Calculations on Mn₂Mo₃O₈ [P6₃mc] with r2SCAN+U yield a shear modulus of 64 GPa and an elastic modulus (E) of 170 GPa. Calculations on BeGaBO₄ [I-4] with r²SCAN yield a volume of 9 A^3/atom. Calculations on Zn₃Sn₂P₄Te [I-4m2] with r2SCAN+rVV10 yield a K0 of 71 GPa. Calculations on Hf₄C₃N [Pm-3m] (spin-orbit: if heavy) with Ziman's formula (on r2SCAN's electron-phonon coupling, with PBEsol's spin-orbit correction) yield a temperature coefficient of the phonon-limited resistivity at 300 K (r2SCAN, with any spin-orbit correction) of 0.479 % per K. With r2SCAN+U with the gap of HSE06, with independent particles, we obtain for Rh₂WO₆ [P4₂/mnm] an imaginary refractive index k of the film at 365 nm of 1.77 and an optical constant n of the film at a wavelength of 365 nm of 3.40. With r²SCAN, we obtain for MgCd2ZnSb4 [Pc] a volume of 28 A^3/atom. With r²SCAN, we obtain for Ti₃N₅ [P4/nmm] a highest Γ-point phonon frequency without LO–TO splitting of 2288 1/cm, a minimum optical vibrational frequency of 69 1/cm and an RMS phonon frequency of 589 1/cm. Calculations on Li₅SiSb₄ [C2/m] with r²SCAN yield a middle principal plasma frequency normalised by the highest of 0.79, a flat-surface solar absorptance of 32 %, a light transmittance τv of a layer of thickness 10 nm under daylight illumination of 39 %, a −Re(ε)/Im(ε) at a wavelength of 532 nm of 1.84, an optical reflectance for 532 nm light of 61 % and a reflectance contrast between polarisations at 532 nm of 70 points. Calculations on ZnBeSiO₄ [R-3] with r²SCAN yield a theoretical density of 3.77 g/cm3, an E_compound − E_competing phases of 91 meV atom⁻¹ and a cohesion energy of 5.59 eV per atom. Calculations on SrW₂O₆ [P1] with r2SCAN+U yield a volume of 13 A^3/atom. With HSE06, we obtain for AgZn₂AuO₄ [C2/m] a net magnetic moment μ of 0.0 μB per atom. Calculations on TlSn₂PTe₂ [P-3m1] with r2SCAN+rVV10 yield a ΔHf of -0.2 eV per atom.